Computed values

## cubic ZnS, (110) surface plane
r2SCAN+rVV10 results
surface energy γ: 0.69 J/m2